Calculated properties

r²SCAN+rVV10 with HSE06 band edges gives Si on Al's site in Al2TeSe2 [I41md] (remark: further charges may be stable) a zero-phonon line for hole capture in charge state -1 of 1.84 eV, a relaxation energy E_rel (hole capture, initial charge -1) of 1.00 eV, a ⟨ħω⟩ (h⁺ capture, initial q = -1) of 15 meV, a lower-bound Huang-Rhys factor for capture of a hole by the defect with charge -1 of 64.6, a classical energy barrier for hole capture by multiphonon emission at charge -1 of 0.18 eV and a PL peak position for radiative hole capture by the -1 charge state of 0.84 eV. r²SCAN with HSE06 band edges gives B_S in CaB₄S₇ [Pmn2₁] (on the 4b lattice site at 0.24, 0.84, 0.51) (remark: further charges may be stable) a ZPL position for electron capture by a center of charge +1 of 2.44 eV, a Franck-Condon shift dFC for capture of an electron by a center of charge +1 of 1.36 eV, a mean phonon energy ħω for electron capture at q = +1 of 29 meV, a Huang–Rhys factor (lower bound) for electron capture in the +1 charge state of 47.5, a classical barrier for electron capture by multiphonon emission at a center of charge +1 of 0.21 eV and a peak emission energy Eem for electron capture at charge +1 (if radiative) of 1.07 eV. r²SCAN with HSE06 band edges predicts that Cl_O in Zr₃O₃N₂ [Cmcm] (Wyckoff position 8f (0, 0.04, 0.12)) has a zero-phonon line for hole capture in charge state 0 of 3.43 eV, a relaxation energy E_rel (hole capture, initial charge 0) of 0.92 eV, a ⟨ħω⟩ (h⁺ capture, initial q = 0) of 49 meV, a lower-bound Huang-Rhys factor for capture of a hole by the defect with charge 0 of 18.7, a classical energy barrier for hole capture by multiphonon emission at charge 0 of 1.70 eV and a PL peak position for radiative hole capture by the 0 charge state of 2.51 eV. DD-RSH-CAM gives v_O in Mg₂V₂O₇ [P1̄] (2i site at (0.32, 0.26, 0.23)) (remark: further charges may be stable) a ZPL position for electron capture by a center of charge +2 of 3.78 eV, a Franck-Condon shift dFC for capture of an electron by a center of charge +2 of 1.38 eV, a mean phonon energy ħω for electron capture at q = +2 of 104 meV, a Huang–Rhys factor (lower bound) for electron capture in the +2 charge state of 13.3, a classical barrier for electron capture by multiphonon emission at a center of charge +2 of 1.04 eV and a peak emission energy Eem for electron capture at charge +2 (if radiative) of 2.39 eV.